According to LC-ωPBE-D3(BJ)/SMD//B3LYP-D4, Zr-N bond breaking by aqueous HCl etchant on surface-oxidized Zr nitride (surface cluster model Zr(OH)₃-NH₂) (3 further explicit waters, etchant at 1 mol/L, its parts already together, a path on which the metal first binds the new group) (remark: this method missed its lab check; includes the metal's uptake of water; the metal may hold too few waters) has a second-transition-state Gibbs free energy relative to the reactant asymptote, Zr-O forms and Zr-N breaks, 25 °C of -86.8 kJ mol⁻¹.
At the LC-ωPBE-D3(BJ)/SMD//B3LYP-D4 level, the attack of two HF molecules in water that cleaves the Sn–O bond of Sn(OH)₃-OSn(OH)₃ (a molecular model of SnO₂) (3 further explicit waters, etchant at 1 mol/L, its parts already together, a path on which the metal first binds the new group) (remark: this method missed its lab check; includes the metal's uptake of water; the metal may hold too few waters; forms with a further bridge, which can be much lower, were left out) shows a Gibbs energy change from the separated reactants to transition state 2 (formation of the Sn–F bond accompanied by hydrogen transfer) at 25 °C of -97.3 kJ mol⁻¹.
According to PBE0-D3(BJ)/SMD//B3LYP-D4, Si-C oxidation in SiF₃-CH₂SiH₃ (SiC or SiCO cluster model) by H₂O₂ with F⁻, aqueous (3 further explicit waters, etchant at 1 mol/L, its parts already together, multistep oxidation) (remark: this method missed its lab check; in ωB97M-V/SMD it lies below a neighboring minimum, so is no barrier from that side) has a G_rel of TS2 (Si–O forming, 2 × H transfer, 25 °C, zero at isolated reactants) of 50.1 kJ mol⁻¹.
According to ωB97M-V/C-PCM//B3LYP-D4, HF-mediated Zn–Te bond scission in the ZnTe model cluster Zn(OH)(H₂O)₂-TeH in water (3 further explicit waters, etchant at 1 mol/L, a path on which the metal first binds the new group) (remark: this method missed its lab check; a structure keeps a stray imaginary mode; includes the metal's uptake of water; the metal may hold too few waters) has a free energy of the second transition state (Zn–Te bond breaking) relative to the isolated reactants at 25 °C of 4.6 kJ mol⁻¹.
At the PBE0-D3(BJ)/SMD//B3LYP-D4 level, H₃PO₄-mediated Ge–O bond scission in the SiGe model cluster GeH(SiH₃)₂-OH in water (3 further explicit waters, etchant at 1 mol/L, associative path) (remark: this method missed its lab check; no saddle was found, so a constrained structure stands in for it) shows a free energy of the second transition state (Ge–O bond breaking) relative to the isolated reactants at 25 °C of 13.9 kJ mol⁻¹.
At the DLPNO-CCSD(T)/CBS//B3LYP-D4 plus ωB97M-V/SMD solvation level, the reaction SiHF₂-SiH₃ + NH₂O⁻ (Si-Si cleavage, aqueous, Si cluster model) (3 further explicit waters, etchant at 1 mol/L, associative path) (remark: this method missed its lab check; in ωB97M-V/SMD it lies below a neighboring minimum, so is no barrier from that side) shows a ΔG of TS2 vs. separated reactants (Si–O formation, 25 °C) of -9.3 kJ mol⁻¹ and a Gibbs energy ΔG of transition state 3 (hydrogen transfer step) with respect to infinitely separated reactants at 25 °C of -1.3 kJ mol⁻¹.
According to r2SCAN-D4/SMD//B3LYP-D4, Ge–O bond cleavage in Ge(OH)₃-OSiH₃ (a cluster model of SiGe oxide) by aqueous OH⁻ (6 further explicit waters, etchant at 1 mol/L, associative path) (remark: this method missed its lab check; in ωB97M-V/SMD it lies below a neighboring minimum, so is no barrier from that side) has a G(TS2) − G(separated reactants) for H transfer at 25 °C of -6.1 kJ mol⁻¹.
According to LC-ωPBE-D3(BJ)/SMD//B3LYP-D4, water attack on cluster-modeled SiO₂ (Si(OSiH₃)₂(OH)-OH) with Si-O bond rupture in aqueous solution (3 further explicit waters, in pure water, associative path) (remark: this method missed its lab check; in ωB97M-V/SMD it lies below a neighboring minimum, so is no barrier from that side) has a Gibbs free energy of TS2 (2 H transfers) relative to the separated reactants at 25 °C of 84.2 kJ mol⁻¹, a Gibbs energy ΔG of transition state 3 (hydrogen transfer step) with respect to infinitely separated reactants at 25 °C of 75.2 kJ mol⁻¹ and a Gibbs free energy change at 25 °C on going from the separated reactants to transition state 4 (breaking of the Si-O bond) of 52.8 kJ mol⁻¹.